Simulation summary

Y3MgRuIr2Zn2 in Amm2; r²SCAN; shear elastic modulus 41.5 GPa; elastic modulus (E) 111 GPa; transverse contraction ratio 0.33; ρ_calc 8.67 g/cc; B 109 GPa; universal elastic anisotropy index 0.63
WRu7 in P-6m2; r²SCAN; W 5d PDOS per atom integrated over occupied states 4.8; tungsten 5d band centre (filled states only, Fermi level at zero) -3.04 eV; Ru 4d PDOS per atom integrated over occupied states 7.2; ruthenium 4d band centre (filled states only, Fermi level at zero) -3.05 eV
AlB2-type YbSi2; r²SCAN; closest Si–Si contact distance 2.31 Å; NN Yb–Si separation 3.04 Å
MnSnF6 in Fm-3m; r²SCAN+U; formation energy per atom -2.8 eV atom⁻¹
FeRh6Ga in C2/m; r²SCAN; K_0 242 GPa
YbPd2Al3 in P6/mmm; r²SCAN; total magnetic moment per atom 0.0 μB/atom
CrAu14Al in Amm2; r²SCAN; Cr magnetic moment 3.83 Bohr magnetons
LaNi3 in R-3m; r²SCAN; avg. Bader vol. (La) 22.4 Å³; avg. Bader vol. (Ni) 15.4 Å³